DFT-r2SCAN run on Ba2Al3 (P-1, triclinic), neutral point defect V(Al) (site 1 of 2), 30-atom host supercell, Ba-rich regime finished: formation energy E_f = 0.5 eV
SevenNet-l3i5+D3(BJ) (machine-learned potential) run on Ga19Sn2P15Sb6 (Cm, monoclinic), dopants far apart finished: pair interaction energy E_int (negative values indicate attraction) = 0.151 eV
mTASK run on Ni2CuAl3 (P4/mmm), (110) surface, 8.2 Å film (remark: doubtful: the run may have ended in a false, metastable or unconverged electronic or spin state) finished: work function = 4.5 eV
DFT-PBEsol run on HfSHBr (R3m, rhombohedral), freestanding sheet, layer count 1 (remark: doubtful) finished: CBM depth below vacuum = 4.2 eV
DFT-PBEsol run on BiSF, point defect O(S) in a sheet, 14.3% O doping (remark: doubtful) finished: ionization potential = 7.0 eV
HSE12 run on V7Ru(100) surface (I4/mmm, tetragonal), slab thickness = 8.4 Å (remark: doubtful: it includes the strain energy of another functional's geometry) finished: surface energy = 3.0 J m-2
DFT-PBEsol run on PbCdSnSe3 (C2, monoclinic) (remark: doubtful: it relaxed to a cell whose proportions differ from the given one's by over 8%) finished: reflectance at 589 nm = 55.44 %, refractive index at 589 nm = 4.859, extinction coefficient at 589 nm = 3.049, refractive index at 193 nm = 1.162, extinction coefficient at 193 nm = 1.740
EV93 run on SnGeIn4Se8 (R3m), neutral Se vacancy (next to 3 In and 1 Sn), 28-atom cell finished: N(E) within ~0.4 eV of EF = 0.072 states/eV per atom
M05 run on Cu2HgSiSe2Te2 (C2, monoclinic), point defect S(Te), 1 of 8 replaced finished: calculated largest energy gap near the Fermi level = 1.800 eV, calculated energy of the lowest unoccupied state relative to the highest occupied state = 1.800 eV
DFT-PBEsol run on ZrMoWO8 (Cm, monoclinic) finished: me* = 0.84 m₀
vdW-DF3-opt2 run on NbVMoSi (Ama2, orthorhombic) finished: N(E) within ~0.4 eV of EF = 0.770 states/eV per atom
PBEsol+D3 run on hexagonal LiCdBO3, neutral point defect V(Cd), 36-atom supercell, elemental reference states (remark: doubtful: it includes the strain energy of another functional's geometry) finished: formation energy E_f = 5.2 eV